At the r²SCAN with semicore states level, an O atom (bonded to 1 In and 3 Zn at 2.00 to 2.10 Å) in amorphous In-Ga-Zn-O (In:Ga:Zn = 5:1:6) (defect-free quenched configuration #1) (remark: such values missed their lab check; a learned potential made the glass) shows a ¹⁷O NMR quadrupolar coupling parameter C_Q of 2.72 MHz.

At the r2SCAN meta-GGA level, a freestanding (110) thin film (t = 2.99 nm) of cubic titanium nitride (Fm$\bar{3}$m, No. 225) (20 monolayers) (remark: this method missed its lab check on elements' work functions) shows an electron work function of 3.00 eV.

According to ωB97M-V//ωB97X-D3(BJ), gaseous Pd(PF3)3 (name: tris(trifluorophosphine)palladium) has a Pd 4d AO contribution to the ionized MO (vertical ionization) of 49 %, a P 3s AO contribution to the ionized MO (vertical ionization) of 18 %, a P 3p AO contribution to the ionized MO (vertical ionization) of 17 %, a F 2p AO contribution to the ionized MO (vertical ionization) of 11 %, a fraction of the orbital vacated by vertical ionization not spanned by the occupied free-atom shells of 5 % and a r$_{rms}$ (ionized orbital, vertical ionization) of 1.8 Å.

According to PBEsol on r²SCAN+rVV10 geometries, perovskite CaTiO3 with 1 Mg for Ti and 1 O vacancy in 8 formula units (lowest arrangement found, stress-free, space group P1, pseudocubic axes a ≤ b ≤ c) (remark: this method missed its lab check) has an optical relative permittivity parallel to a of 5.62, a high-frequency dielectric constant along b of 5.61 and an optical permittivity ε$_{∞}$ along c of 5.63.

At the HSE06 (relaxed in HSE06) level, amorphous gallium zinc oxide (2:1 Ga:Zn) with one O replaced by Cl (O site, originally CN = 3 with r(O–Ga) = 1.86, 1.92, 2.02 Å, E$_{C}$ − E$_{F}$ = 0, w.r.t. ½Cl$_{2}$ and ½O$_{2}$) (remark: a learned potential made the glass; not checked against measurements; one site in one model) shows a formation energy in charge state +1 of 2.45 eV and a formation energy in charge state -1 of 2.47 eV.

According to ωB97M-V/C-PCM//B3LYP-D4, HF attack on a Si(NH$_{2}$)$_{3}$-N(CH$_{3}$)SiH$_{3}$ cluster representing SiCN with Si–N bond rupture in aqueous medium (3 extra explicit H2O, [etchant] = 1 M, associative pathway) (remark: this method missed its lab check; probably overstates the barrier, as another protonated group would leave first; ωB97M-V's Si-N barriers are far below those from measured etch rates) has an overall free-energy barrier ΔG‡ (25 °C, largest climb from the reactants or any earlier minimum) of 49.8 kJ mol⁻¹ and a log10 of the reaction rate per bond in 1/s from the Eyring equation at 25 °C with 1 M etchant of 4.1.

According to RPBE on rescaled r²SCAN geometries, a freestanding (100) thin film (t = 1.1 nm) of cubic molybdenum (Im$\bar{3}$m, No. 229) (7 monolayers) (remark: this method missed its lab check on elements' work functions) has an electron work function of 3.72 eV.

At the rev-vdW-DF2 level, the reaction CH2NCH* → CH2N* + CH* on Si-terminated TaSi2(10-12) (remark: this method missed its lab check; the surface itself rearranges; the barrier may be far too high, as the path may not begin at the reactant's lowest pose) shows an activation energy from the adsorbed reactant of 1.02 eV.

At the HSE06-D3(BJ)//r²SCAN+rVV10 level, (cyclopentadienyl)tris(dimethylamido)hafnium adsorbed on a full inhibitor layer of butanoic acid (bound by nPrCOOH + OH* → C4H7O2* + H2O; 5.0 per nm²) on amorphous HfO$_{2}$ with 6.7 OH/nm² (surface cell area 1.19 nm²) (remark: not checked against measurements; one patch of a glass that a learned potential made) shows a molecular E$_{ads}$, negative for exothermic adsorption of -0.77 eV.

At the HISS level, STHs (O-O peroxide defect, q = +2) in a-In-Zn-O (In/Zn = 1/1) (remark: a learned potential made the glass; not checked against measurements, and a related check on crystals missed) shows a s.d. of the (+2/0) transition energy level across sites at the valence band maximum (VBM) of 0.32 eV and a std. dev. over VBM sites of the (+2/0) CTL above the VBM of 0.29 eV.

At the ωB97M-V/SMD//B3LYP-D4 level, the first transition state in the aqueous cleavage of the Si-C bond of SiF3-CH2SiH3 (a cluster model of SiC or SiCO) by HF2⁻ (3 further explicit waters, etchant at 1 mol/L, associative path; at this point: Si-F forms) shows a Si–C(leaving group) Wiberg bond index of 0.82, a partial charge on the central Si from IAO population analysis of 1.99 e, a charge of the departing C atom in the intrinsic atomic orbital basis of -1.14 e and a Si-F Wiberg bond order (forming bond) of 0.14.

At the RPBE level, a Si_3≡C• defect near the interface of SiO$_{2}$ on the polar faces of 4H-SiC (0.8 Å into the 4H-SiC from interface 2, the C face, (000-1), of 4H-SiC against SiO2, total charge 0, reaction: C• + H2O → C-OH + H) (remark: one path at one site in one model; the released atom ends up bonded, not free; an end point may not be fully relaxed; not checked against measurements) shows an apparent reaction barrier measured from the isolated neutral dangling bond and gaseous H$_{2}$O of 3.26 eV and a final-state energy relative to the isolated neutral dangling bond and gas-phase H$_{2}$O of 2.44 eV.

According to ωB97M(2)//PBE0-D3(BJ), the gas-phase reaction Se(OEt)2 → Se(OEt) + OEt (remark: not checked against measurements) has an enthalpy of bond dissociation at 298 K of 247.6 kJ mol⁻¹.

At the RPBE//r²SCAN+rVV10 level, the etch step *OH + *OH → *O + H2O(g) (H2O forming from OH and a neighbouring OH; once the site has reacted with 2 HF) on bare TiO$_{2}$ anatase (101) (1.16 nm² supercell) (remark: not checked against measurements; a better way to the gas may need less) shows a product desorption energy of 0.11 eV.

According to ωB97M-V without VV10//ωB97X-D3(BJ), gaseous AlH2Cl (name: chlorodihydridoaluminium) has a total dipole moment of 1.26 D.

According to r²SCAN+rVV10//rev-vdW-DF2, the reaction Rh(Me-amd)(CO)2* + O* → Rh(CH3NC(CH3)NCH2)(CO)2* + OH* on Rh(111) (Me-amd: N,N'-dimethylacetamidinate) (remark: this method puts whole depositions too far uphill; a bond is so stretched that an adsorbate may be little more than its pieces; a ligand is bound by another atom than usual; the slab's lower magnetic state isn't used) has a reaction energy for separately adsorbed reactants and products of -0.09 eV.

According to RPBE, the C11b WSi$_{2}$(110) homojunction with an interfacial oxygen coverage of 15.5 atoms/nm² (written bottom/top, parallel close-packed rows) (remark: the same calculation in r2SCAN missed its lab check; an idealized interface; the parted faces rebuild; a lower structure may exist) has a separation energy per unit area at the weakest plane of 1.08 J/m2.

According to r²SCAN-D4//ωB97X-D3(BJ), the gas-phase reaction e + WOBr$_{2}$ → WOBr + Br⁺ + 2e (remark: not checked against measurements; a ground state's spin is unsure) has a thermochemical threshold E$_{th}$(0 K) of 15.95 eV.

According to r²SCAN+rVV10//rev-vdW-DF2, H$_{2}$ on (111)-oriented iridium with a preadsorbed MeCp density of 1.2 × 10¹⁴ cm⁻² (supercell area of 1.61 nm²) (remark: the same calculation in rev-vdW-DF2 missed its lab check on clean surfaces) has a chemisorption or physisorption energy (negative if bound) of -0.09 eV.

According to RPBE//rev-vdW-DF2, Al/Rh-terminated RhAl(110) with adsorbed AlH(CH$_{3}$)$_{2}$Cl (remark: the same calculation in rev-vdW-DF2 missed its lab check; a bond is so stretched that an adsorbate may be little more than its pieces; some starts fell apart, so it may be short-lived) has a formation energy relative to Al(s), CH$_{4}$(g), HCl(g) and H$_{2}$(g) of -0.66 eV.

At the rev-vdW-DF2 level, atomic Cl adlayer on Al/Ru-terminated RuAl(110) (supercell area of 1.01 nm²) (remark: a forced packing, past saturation) shows a φ (coverage 15.8 nm⁻²) of 6.17 eV and a Bader net charge per adsorbed species (mean) at 15.8/nm² of -0.41 e.

At the transition-state theory on RPBE//r²SCAN+rVV10 level, the reaction O-SiH2(NEt2)* → O-SiH2(NHEt)* + CH2=CH2 (alkene elimination; following O-H* + SiH2(NEt2)2 → O-SiH2(NEt2)* + HNEt2; the grafted Si is bonded to one O of the surface) on α-cristobalite SiO2(101) with 4.9 single silanols per nm² (1.63 nm² cell) (remark: not checked against measurements) shows a log10[k(100 °C)/s⁻¹] of -12.9, a log10[k(200 °C)/s⁻¹] of -7.4, a log10[k(300 °C)/s⁻¹] of -3.9 and a log10[k(400 °C)/s⁻¹] of -1.3.

At the ωB97M-V without VV10//ωB97X-D3(BJ) level, gaseous AlH2(OtBu) (name: (tert-butoxo)dihydridoaluminium) (remark: not checked against measurements) shows a static electronic polarizability (α$_{xx}$ + α$_{yy}$ + α$_{zz}$)/3 of 12.2 Å3.

According to RPBE, H$_{2}$O adsorbate on a clean TiC(100) substrate (molecular adsorbate, areal density 0.82 nm⁻²) has a shortest O(adsorbate)-Ti(surface) bond length of 2.44 Å.